Simulation summary

Tb7PtI12 in R-3, No. 148 | r²SCAN+rVV10 | electron eff. mass (ab plane): 0.94 m_0 | electron mass parallel to the c-axis: 0.73 m_0
Rb5PSe4Cl2 in Amm2, No. 38 | r²SCAN+rVV10 | effective mass of electrons along the crystallographic b axis: 0.78 m_0 | electron mass parallel to the c-axis: 1.4 m_0 | electron effective mass along a: 8.6 m_0
CsSrScBr6 in P-31c | r²SCAN+rVV10 | electron eff. mass (ab plane): 31 m_0 | electron mass parallel to the c-axis: 36 m_0
orthorhombic Ag2CrO4 | DFT (r2SCAN) | electron mass parallel to the c-axis: 3.0 m_0 | effective mass of electrons along the crystallographic b axis: 6.1 m_0 | electron effective mass along a: 17 m_0
Rb2MnHf2Se6 in C2/m, No. 12 | r²SCAN+rVV10 | electron effective mass along a: 0.51 m_0 | effective mass of electrons along the crystallographic b axis: 0.79 m_0 | effective electron mass along c*: 2.8 m_0
AgScW2O8 in C2/c, No. 15 | DFT (r2SCAN) | electron mass 10° off the [101] direction: 1.8 m_0 | effective mass of electrons along the crystallographic b axis: 2.1 m_0 | electron mass 26° off the [10−1] direction: 3.7 m_0
C12H20N2O5 in P-1 | r²SCAN+rVV10 | effective electron mass at 14° to the c direction: 1.7 m_0 | m_e* at 16° from a: 19 m_0
NaSb(PO4)2 in C2/m, No. 12 | DFT (r2SCAN) | effective mass of electrons along the crystallographic b axis: 0.51 m_0 | m_e* at 6° from a: 1.4 m_0 | effective electron mass at 6° to the ab-plane normal: 2.1 m_0
Hg2SnSe4 in I-42m, No. 121 | r²SCAN+rVV10 | electron eff. mass (ab plane): 0.086 m_0 | electron mass parallel to the c-axis: 0.18 m_0
CsSrUCl6 in P-31c, No. 163 | r²SCAN+U | electron eff. mass (ab plane): 14 m_0
Cs2Ag3CeF12 in C2 | DFT (r2SCAN) | electron effective mass along a: 2.4 m_0 | effective mass of electrons along the crystallographic b axis: 6.2 m_0
orthorhombic NaTaO3 in Pnma, No. 62 | DFT (r2SCAN) | effective mass of electrons along the crystallographic b axis: 0.42 m_0 | electron effective mass along a: 0.65 m_0 | electron mass parallel to the c-axis: 0.68 m_0
C18H18Br2N2O2 in P-1, No. 2 | r²SCAN+rVV10 | m_e* at 4° from a: 1.3 m_0 | effective electron mass at 12° to the ab-plane normal: 7.2 m_0 | electron effective mass m_e* (12° off the b-axis): 9.7 m_0
C22H26N4O2S2 in P-1, No. 2 | r²SCAN+rVV10 | m_e* at 5° from a: 2.3 m_0 | conduction-band effective mass 19° off the ac-plane normal: 13 m_0
C10H14N2O4S in P-1, No. 2 | r²SCAN+rVV10 | m_e* at 2° from a: 2.1 m_0 | effective electron mass at 13° to the ab-plane normal: 9.6 m_0
CsOsHCl6 in P-1, No. 2 | r²SCAN+rVV10 | electron mass 7° off the [10−1] direction: 5.1 m_0 | electron mass 13° off the [101] direction: 26 m_0 | conduction-band effective mass 9° off the ac-plane normal: 33 m_0
Na3Ac2BiS6 in C2/m, No. 12 | r²SCAN+rVV10 | electron mass 5° off the [101] direction: 0.70 m_0 | electron mass transverse to that direction: 0.90 m_0
Sn2ICl3 in C2/m | r²SCAN+rVV10 | effective mass of electrons along the crystallographic b axis: 0.38 m_0 | electron mass 22° off the [101] direction: 0.52 m_0 | electron mass 4° off the [10−1] direction: 1.6 m_0
Ag3RhF6 in P21/c, No. 14 | DFT (r2SCAN) | effective mass of electrons along the crystallographic b axis: 0.50 m_0 | conduction-band effective mass 4° off the bc-plane normal: 0.52 m_0 | effective electron mass at 4° to the c direction: 0.58 m_0
K3Np2O5F2 in I4/mmm, No. 139 | DFT (r2SCAN) | electron eff. mass (ab plane): 4.5 m_0
NaY3SiS7 in P63 | DFT (r2SCAN) | electron eff. mass (ab plane): 1.3 m_0 | electron mass parallel to the c-axis: 0.70 m_0
Ra2Pt3O8 in C2/m, No. 12 | DFT (r2SCAN) | effective mass of electrons along the crystallographic b axis: 2.5 m_0 | effective electron mass at 2° to the c direction: 4.1 m_0 | conduction-band effective mass 2° off the bc-plane normal: 6.7 m_0
COSCl2 in P21/c, No. 14 | r²SCAN+rVV10 | electron mass 18° off the [101] direction: 1.1 m_0 | effective mass of electrons along the crystallographic b axis: 2.9 m_0 | electron mass 8° off the [10−1] direction: 5.1 m_0
Cs2SrMnBr6 in P-3m1, No. 164 | r²SCAN+U+rVV10 | electron eff. mass (ab plane): 8.6 m_0 | electron mass parallel to the c-axis: 5.1 m_0